According to r²SCAN, sodium bismuth titanate in R3 (+1.2% (0001) biaxial strain) has an elastic strain energy of 3.200 meV atom⁻¹ and a mean in-plane stress σ$_{∥}$ (positive = tensile) of 3.873 GPa. According to CHGNet 0.3.0 (machine-learned potential), L12 Rh$_{3}$V (+2.4% (111) biaxial strain, out-of-plane dimension fixed) has an elastic strain energy of 24.43 meV atom⁻¹ and a mean in-plane stress σ$_{∥}$ (positive = tensile) of 10.49 GPa. At the MACE-MPA-0 (machine-learned potential) level, Au$_{2}$PtLa in C2/c (+1.6% [100] uniaxial strain) shows an elastic strain energy of 1.102 meV atom⁻¹ and a σ (uniaxial, tension positive) of 0.978 GPa. According to PET-OMAD-S+D3(BJ) (machine-learned potential), Zn$_{5}$MgS$_{3}$Te$_{3}$ in P3m1 (-0.75% [11$\bar{2}$0] uniaxial strain) has an elastic strain energy of 0.281 meV atom⁻¹ and a σ (uniaxial, tension positive) of -0.513 GPa. At the CHGNet 0.3.0 (machine-learned potential) level, K4InBrCl4 in Cm (+2.4% biaxial strain in the (001) plane, other dimensions held) shows an elastic strain energy of 3.992 meV atom⁻¹ and a mean in-plane stress σ$_{∥}$ (positive = tensile) of 0.726 GPa. At the r²SCAN level, ZnBeSeTe in Pmm2 (-3% (010) biaxial strain, out-of-plane dimension fixed) shows an elastic strain energy of 20.36 meV atom⁻¹ and a mean in-plane stress σ$_{∥}$ (positive = tensile) of -5.111 GPa. At the GGA-PBEsol level, Cd$_{6}$S$_{2}$SeTe$_{3}$ in P3m1 (-0.8% (10$\bar{1}$0) biaxial strain) shows an elastic strain energy of 0.889 meV atom⁻¹ and a mean in-plane stress σ$_{∥}$ (positive = tensile) of -0.539 GPa. According to PET-MAD-S 1.6 (machine-learned potential), Al$_{4}$Ni$_{5}$W in P4/mmm (-1.5% (001) biaxial strain) has an elastic strain energy of 2.731 meV atom⁻¹ and a mean in-plane stress σ$_{∥}$ (positive = tensile) of -2.408 GPa.